DFT results

| Compound | Case | Functional | Remark | Result |
|---|---|---|---|---|
| gaseous CHF2CHF | name: 1,2,2-trifluoroethyl radical | ωB97X-D3(BJ) | - | min. signed Hirshfeld charge on one F atom -0.11 e; maximum F partial atomic charge (Hirshfeld) -0.06 e; algebraically smallest Hirshfeld charge of an individual CH moiety 0.09 e; maximum Hirshfeld group charge q_max(CH) 0.17 e; least positive Hirshfeld spin population of any fluorine atom 0.01; maximum Hirshfeld spin population ρs(F) 0.13 |
| gaseous CF3SH⁻ | doublet, in loosely held pieces, anion of: trifluoromethanethiol | ωB97X-D3(BJ) | - | min. signed Hirshfeld charge on one F atom -0.32 e; maximum F partial atomic charge (Hirshfeld) -0.16 e; C Hirshfeld charge -0.05 e; least positive Hirshfeld spin population of any fluorine atom 0.00; maximum Hirshfeld spin population ρs(F) 0.08; Hirshfeld spin on C 0.59 |
| gaseous CF3SF5 | name: trifluoromethylsulfur pentafluoride | ωB97X-D3(BJ) | - | min. signed Hirshfeld charge on one F atom -0.10 e; maximum F partial atomic charge (Hirshfeld) -0.06 e; C Hirshfeld charge 0.18 e; S Hirshfeld charge 0.51 e |
| gaseous 1,3,5-C6H3F3⁺ | doublet, cation of: 1,3,5-trifluorobenzene | ωB97X-D3(BJ) | - | min. signed Hirshfeld charge on one F atom 0.02 e; maximum F partial atomic charge (Hirshfeld) 0.06 e; lowest Hirshfeld charge q(C) among C atoms with no bonded H neighbors 0.14 e; maximum Hirshfeld charge q of an individual C atom lacking a bond to H 0.20 e; algebraically smallest Hirshfeld charge of an individual CH moiety 0.10 e; maximum Hirshfeld group charge q_max(CH) 0.22 e |
| gaseous CF2CFCF2⁺ | singlet, cation of: pentafluoroallyl radical | ωB97X-D3(BJ) | - | min. signed Hirshfeld charge on one F atom 0.01 e; maximum F partial atomic charge (Hirshfeld) 0.09 e; min. signed Hirshfeld charge on one C atom 0.03 e; maximum C partial atomic charge (Hirshfeld) 0.32 e |
| gaseous CHF2CHF⁻ | singlet, in loosely held pieces, anion of: 1,2,2-trifluoroethyl radical | ωB97X-D3(BJ) | - | min. signed Hirshfeld charge on one F atom -0.66 e; maximum F partial atomic charge (Hirshfeld) -0.12 e |
| gaseous CHF2CH2⁻ | singlet, in loosely held pieces, anion of: 2,2-difluoroethyl radical | ωB97X-D3(BJ) | - | min. signed Hirshfeld charge on one F atom -0.70 e; maximum F partial atomic charge (Hirshfeld) -0.14 e |
| gaseous CF3CF2CHF2⁻ | doublet, much stretched, anion of: 1,1,1,2,2,3,3-heptafluoropropane | ωB97X-D3(BJ) | the ion is at best metastable | min. signed Hirshfeld charge on one F atom -0.52 e; maximum F partial atomic charge (Hirshfeld) -0.10 e; least positive Hirshfeld spin population of any fluorine atom 0.01; maximum Hirshfeld spin population ρs(F) 0.24 |
| gaseous C2HF3⁻ | doublet, anion of: trifluoroethylene | ωB97X-D3(BJ) | the ion is at best metastable | min. signed Hirshfeld charge on one F atom -0.20 e; maximum F partial atomic charge (Hirshfeld) -0.18 e; Hirshfeld group charge of CH -0.28 e; charge from Hirshfeld population analysis on the C atom with no H attached -0.15 e; least positive Hirshfeld spin population of any fluorine atom 0.04; maximum Hirshfeld spin population ρs(F) 0.08 |
| gaseous CF3CF=CHF⁻ | doublet, anion of: (Z)-1,2,3,3,3-pentafluoropropene | ωB97X-D3(BJ) | the ion is twisted about the double bond; the ion is at best metastable | min. signed Hirshfeld charge on one F atom -0.20 e; maximum F partial atomic charge (Hirshfeld) -0.11 e; Hirshfeld group charge of CH -0.17 e; lowest Hirshfeld charge q(C) among C atoms with no bonded H neighbors -0.21 e; maximum Hirshfeld charge q of an individual C atom lacking a bond to H 0.14 e; least positive Hirshfeld spin population of any fluorine atom 0.01 |
| gaseous CF3CH=CF2 | name: 1,1,3,3,3-pentafluoropropene | ωB97X-D3(BJ) | - | min. signed Hirshfeld charge on one F atom -0.07 e; maximum F partial atomic charge (Hirshfeld) -0.04 e; lowest Hirshfeld charge q(C) among C atoms with no bonded H neighbors 0.17 e; maximum Hirshfeld charge q of an individual C atom lacking a bond to H 0.21 e; Hirshfeld group charge of CH -0.06 e |
| gaseous CHF2CF2CHF2⁻ | doublet, in loosely held pieces, anion of: 1,1,2,2,3,3-hexafluoropropane | ωB97X-D3(BJ) | the ion is at best metastable | min. signed Hirshfeld charge on one F atom -0.61 e; maximum F partial atomic charge (Hirshfeld) -0.10 e; least positive Hirshfeld spin population of any fluorine atom 0.01; maximum Hirshfeld spin population ρs(F) 0.12 |